DFT results

Q: What does DFT (r2SCAN) give for a (110)-oriented SrCaPCl surface (P4/mmm) (film thickness 9.1 Å)?
A: The specific surface energy is 0.34 J m⁻².

Task: estimate the DFT (PBE) result for the (001) surface of FeSb2 (Pnnm) (7.8 Å film) (remark: doubtful: it includes the strain energy of another functional's geometry).
Answer: specific surface energy 1.26 J m⁻²

Q: What does DFT-LDA give for a (100)-oriented tetragonal indium monotelluride surface (film thickness 12.9 Å) (remark: doubtful: it includes the strain energy of another functional's geometry)?
A: The specific surface energy is 0.25 J m⁻².

Task: estimate the DFT (PBEsol) result for a (100)-oriented zirconium silicate surface (I-4m2) (film thickness 9.3 Å).
Answer: specific surface energy 0.88 J m⁻²

Task: estimate the DFT (PBEsol) result for a (001)-oriented TiGeSi surface (C2/c) (film thickness 8.6 Å).
Answer: specific surface energy 1.93 J m⁻²

Q: What does DFT (PBE) give for a (11-20)-oriented ordered AlP0.5As0.5 surface (R3m) (film thickness 4.0 Å)?
A: The specific surface energy is 0.62 J m⁻².

Q: What does RPBE give for the (010) surface of Nb2AsP (Imm2) (6.8 Å film) (remark: doubtful: it includes the strain energy of another functional's geometry)?
A: The specific surface energy is 2.15 J m⁻².

Q: What does DFT (PBE) give for the (110) surface of Mn2NiZn (P4/mmm) (4.1 Å film)?
A: The specific surface energy is 1.49 J m⁻².

Task: estimate the DFT (PBEsol) result for a (110)-oriented tetragonal zircon bismuth vanadate surface (film thickness 10.3 Å).
Answer: specific surface energy 0.53 J m⁻²

Q: What does DFT (PBE) give for a (11-20)-oriented InGaMgO4 surface (R3m) (film thickness 6.7 Å) (remark: doubtful: it includes the strain energy of another functional's geometry)?
A: The specific surface energy is 1.09 J m⁻².

Q: What does DFT-LDA give for a (010)-oriented SrZn2Si2 surface (Imm2) (film thickness 4.4 Å) (remark: doubtful: it includes the strain energy of another functional's geometry)?
A: The specific surface energy is 0.97 J m⁻².

Task: estimate the DFT (PBE) result for a (110)-oriented LuReNiAl surface (F-43m) (film thickness 4.4 Å) (remark: doubtful: it includes the strain energy of another functional's geometry).
Answer: specific surface energy 1.02 J m⁻²

Task: estimate the PET-OMAD-S (machine-learned potential) result for a (11-20)-oriented ordered Mg0.25Cd0.75S0.5Te0.5 surface (R3m) (film thickness 10.8 Å).
Answer: specific surface energy 0.26 J m⁻²

Q: What does DFT (PBEsol) give for a (111)-oriented L12 lanthanum tristannide surface (Pm-3m) (film thickness 10.9 Å)?
A: The specific surface energy is 0.65 J m⁻².

Q: What does DFT (r2SCAN) give for a (001)-oriented sulfur surface (Cmmm) (film thickness 10.3 Å) (remark: doubtful: it includes the strain energy of another functional's geometry)?
A: The specific surface energy is -0.03 J m⁻².

Task: estimate the DFT (r2SCAN) result for a (110)-oriented PbSn4SeTe4 surface (I4mm) (film thickness 12.8 Å) (remark: doubtful: it includes the strain energy of another functional's geometry).
Answer: specific surface energy 0.08 J m⁻²

Task: estimate the DFT (PBEsol) result for a (010)-oriented ordered Hf0.5Zr0.5O2 surface (P2_1/m) (film thickness 5.4 Å).
Answer: specific surface energy 1.70 J m⁻²

Q: What does DFT (PBE) give for a (110)-oriented KTlI2 surface (P4/mmm) (film thickness 9.2 Å)?
A: The specific surface energy is 0.10 J m⁻².

Q: What does PBE+D3(BJ) give for a (100)-oriented θ-alumina surface (C2/m) (film thickness 11.4 Å) (remark: doubtful: it includes the strain energy of another functional's geometry)?
A: The specific surface energy is 0.92 J m⁻².
In the lab, Al2O3 (phase not stated) shows a mean surface energy of 0.905 J/m² (polycrystal).

Q: What does CHGNet 0.3.0 (machine-learned potential) give for a (110)-oriented molybdenum surface (Im-3m) (film thickness 15.7 Å)?
A: The specific surface energy is 1.93 J m⁻².
As measured, Mo (bcc, Im-3m) has a mean surface energy of 2.2 J/m².

Task: estimate the SevenNet-0 (machine-learned potential) result for a (100)-oriented MoCo2B4 surface (Immm) (film thickness 6.0 Å).
Answer: specific surface energy 2.52 J m⁻²

Task: estimate the DFT (PBE) result for a (110)-oriented niobium nitride surface (I4_1md) (film thickness 9.3 Å).
Answer: specific surface energy 2.71 J m⁻²

Q: What does DFT (PBE) give for a (110)-oriented half-Heusler ScAuSn surface (F-43m) (film thickness 6.9 Å)?
A: The specific surface energy is 1.24 J m⁻².

Task: estimate the DFT (r2SCAN) result for a (010)-oriented GST surface (Cm) (film thickness 12.0 Å).
Answer: specific surface energy 0.11 J m⁻²

Task: estimate the DFT (PBEsol) result for a (101)-oriented dinickel boride surface (I4/mcm) (film thickness 6.4 Å).
Answer: specific surface energy 2.68 J m⁻²

Q: What does DFT (PBE) give for a (010)-oriented Ca2AgSi surface (Amm2) (film thickness 7.8 Å)?
A: The specific surface energy is 0.70 J m⁻².

Task: estimate the DFT-LDA result for a (11-20)-oriented w-boron nitride surface (P6_3mc) (film thickness 8.9 Å) (remark: doubtful: it includes the strain energy of another functional's geometry).
Answer: specific surface energy 2.73 J m⁻²

Task: estimate the DFT-LDA result for a (100)-oriented ordered PtGe0.5Si0.5 surface (Pmn2_1) (film thickness 3.7 Å) (remark: doubtful: it includes the strain energy of another functional's geometry).
Answer: specific surface energy 1.29 J m⁻²

Task: estimate the DFT-LDA result for the (11-20) surface of BaAu2 (P6/mmm) (4.8 Å film) (remark: doubtful: it includes the strain energy of another functional's geometry).
Answer: specific surface energy 0.89 J m⁻²

Task: estimate the r²SCAN+rVV10 result for the (001) surface of IrPd2NiGe2 (P-4m2) (12.7 Å film) (remark: doubtful: it includes the strain energy of another functional's geometry).
Answer: specific surface energy 1.63 J m⁻²

Q: What does DFT (PBE) give for the (100) facet of argutite (germanium dioxide) (film thickness 15.6 Å)?
A: The specific surface energy is 0.80 J m⁻².

Task: estimate the DFT (r2SCAN) result for a (0001)-oriented dhcp aluminum surface (P6_3/mmc) (film thickness 7.1 Å).
Answer: specific surface energy 0.89 J m⁻²
Experimentally, Al (Fm-3m) has a mean surface energy of 1.08 J/m² (at the melting point).